When thermal ALD of ruthenium on the (10-15) surface of ruthenium by sequential exposure to (η4-buta-1,3-diene)(η6-ethylbenzene)ruthenium(0) and H2 (doses: 10 Pa for 2 s then 100 Pa for 10 s, with 5 s purges, PhEt: ethylbenzene) is calculated with a mean-field microkinetic model on RPBE//rev-vdW-DF2 (worse than guessing on published processes) (remark: this model missed its lab check; every site acts as a step edge in the model; the precursor already loosens a ligand as it lands; the model has no sink for the precursor's carbon, so any that stays limits growth; self-limited growth; not yet steady), the net Ru growth per cycle (200 °C) is 0.17 atoms/nm².